Computed values

According to sX-LDA, Ca2CO4 (space group Pnma) (on the lattice of Ca2SiO4) has a theoretical smallest direct gap of 4.632 eV.
According to hybrid DFT (HSE06), Al4InP4Sb (space group R3m) has a theoretical smallest direct gap of 1.441 eV and a hole mass (harmonic mean over directions) of 0.282 m_e.